According to DFT (r2SCAN), silver antimony disulfide (Pnma, #62) has an average electron effective mass of 0.36 m₀.
According to optB88-vdW, Sc6PtSe2 (P-62m) has a density of states N(E) averaged over approximately EF ± 0.4 eV of 1.109 states/eV per atom.
According to DFT-LDA, Li2BaSrSb2 (P-3m1, #164) has an average electron effective mass of 0.37 m₀.
According to PET-OMAD-S (machine-learned potential), Mg substituting for Nb in D022 NbAl3 (I4/mmm) (1 in 9) has a substitution energy of 2.15 eV.
According to MS-PBEl, the (001) Ag2ClF2 surface (Fddd, #70) (7.1 Å film) (remark: doubtful: it includes the strain energy of another functional's geometry) has a surface energy σ of 0.05 J m-2.
At the DFT (PBEsol) level, chlorine incorporated on the oxygen sublattice (site 1 of 6) in monoclinic barium iridium trioxide (C2/m, #12) (1 in 18) shows a lattice parameter a of 9.865 Å, a lattice parameter b of 5.778 Å, a c-axis length of 15.52 Å, an avg. dopant–NN distance (2 neighbors) of 2.426 Å and a change in cell volume per atom of 3.260 %.
According to DFT (PBEsol), the (11-20) CuAlF6 surface (R-3, #148) (4.8 Å film) has a largest local spin magnetic moment μ_spin of 0.000 μ_B.
According to DFT (PBEsol), a neutral gold antisite on the phosphorus site in SrAuP (Pmmm, #47) (24-atom cell, from the pure elements) has a defect formation enthalpy ΔHf of 0.81 eV.
According to DFT (r2SCAN), the (100) surface of La4GeSb (P21/m) (12.2 Å film) has a surface energy σ of 1.03 J m-2.
At the DFT (PBEsol) level, BaInAlTe4 (P4/nbm, #125) shows a heat of formation of -0.81 eV per atom.
At the hybrid DFT (HSE06) level, the (100) YIrPtSi2 surface (P4/nmm, #129) (4.1 Å film) shows a computed band-gap energy of 0.00 eV.
At the r2SCAN+rVV10 level, a neutral Cu interstitial in Ge5Si2C (Cmm2) (32-atom cell) shows a density of states N(E) averaged over approximately EF ± 0.4 eV of 0.160 states/eV per atom.
According to HSEsol, the (10-10) surface of GdAgSi (P-62m) (12.1 Å film) has a density of states N(E) averaged over approximately EF ± 0.2 eV of 0.161 states/eV per atom, a spin polarization near the Fermi level of 57.59 % and a largest local spin magnetic moment μ_spin of 7.104 μ_B.
At the BEEF-vdW level, a neutral vacancy on the copper sublattice (next to 5 Co and 7 Cu) in RuCo6Cu5 (Pm, #6) (48-atom cell) shows a density of states N(E) averaged over approximately EF ± 0.4 eV of 1.001 states/eV per atom, a spin polarization near the Fermi level of -55.46 %, a net μ_spin per cell of 40.59 μ_B and a largest local spin magnetic moment μ_spin of 1.722 μ_B.
According to DFT (PBEsol), the (010) surface of Ba2SrAl2As4 (C2/m) (6.2 Å film) has a computed band-gap energy of 0.41 eV.
According to DFT (r2SCAN), a neutral Te-on-Se antisite (next to 3 Sb) in a sheet of BiSbTe2Se (20-atom cell) (remark: doubtful) has an ionization energy of 5.32 eV.
At the HSEsol level, the (11-20) rubidium nickel tribromide surface (P63/mmc, #194) (7.2 Å film) (remark: not the ground state) shows a largest local spin magnetic moment μ_spin of 1.631 μ_B.
According to DFT (r2SCAN), NbNiAl2 (I-4m2, #119) has a heat of formation of -0.28 eV per atom.
According to vdW-DF-cx, Sb substituting for Se (next to 1 Mo and 2 Ti) in TiMo3Se3Te5 (P1) (1 in 6) (remark: doubtful: it includes the strain energy of another functional's geometry) has a substitution energy of 2.11 eV.
According to MS-B86bl, the (11-20) In3AlSb4 surface (P3m1, #156) (11.3 Å film) has an ionization energy of 4.70 eV.
According to DFT (r2SCAN), Be2Sn2PAs3 (C2) has a heat of formation of -0.26 eV per atom.
At the SevenNet-l3i5 (machine-learned potential) level, silicon incorporated on the carbon sublattice (site 1 of 2) in molybdenum hemicarbide (P-31m, #162) (1 in 9) shows a substitution energy of 2.32 eV.
According to DFT (r2SCAN), lithium incorporated on the manganese sublattice in L12 MnPt3 (1 in 8) has a substitution energy of 0.45 eV.
At the DFT (r2SCAN) level, lead incorporated on the thallium sublattice in Tl2ZrBr6 (C2/m, #12) (1 in 8) shows a substitution energy of 1.47 eV.
At the hybrid DFT (HSE06) level, the (100) surface of W3Mo (P4/nmm) (4.7 Å film) shows a density of states N(E) averaged over approximately EF ± 0.2 eV of 0.993 states/eV per atom.
According to rev-vdW-DF2, TaMo2S3Se3 (Cm, #8) has a density of states N(E) averaged over approximately EF ± 0.4 eV of 0.377 states/eV per atom.
At the WC level, wurtzite BP (P63mc) shows a computed band-gap energy of 1.00 eV. In the lab, BP (F-43m) shows a band gap of 2.1 eV.
At the DFT (PBEsol) level, the (0001) D019 MoCo3 surface (8.1 Å film) shows a ⟨dNN⟩ of 2.425 Å, a distance between the top and bottom atomic planes of the slab of 5.994 Å and a separation of the closest pair of atoms of 2.423 Å.
According to DFT (r2SCAN), the (100) LaAuAgGe2 surface (I-4m2, #119) (6.5 Å film) has a ⟨dNN⟩ of 2.679 Å, a distance between the top and bottom atomic planes of the slab of 4.930 Å and a separation of the closest pair of atoms of 2.467 Å.
According to DFT (r2SCAN), Mg2CdHgTe4 (I-4, #82) has a lattice parameter a of 6.533 Å and a c-axis length of 12.97 Å.
At the DFT (r2SCAN) level, substitutional ruthenium in diamond cubic elemental silicon (1 in 54) shows a lattice parameter a of 5.442 Å, an avg. dopant–NN distance (4 neighbors) of 2.321 Å and a change in cell volume per atom of -0.205 %.
According to DFT (r2SCAN), the (100) germanium-III surface (14.8 Å film, hydrogen-capped) has an ionization energy of 5.04 eV.